Formula & Case & Method & Remark & Vertical ionisation energy (VIE) [eV] & Adiabatic ionization energy (rearranged cation) [eV] & Adiabatic electron affinity (EA_a) [eV] & Negative-ion vertical detachment energy [eV] \\
\hline
gaseous Mn(SiH3)(CO)4 & name: tetracarbonyl(silyl)manganese & PBE0-D3(BJ)//ωB97X-D3(BJ) & not checked against measurements & 8.67 & 7.72 & 2.64 & 3.01 \\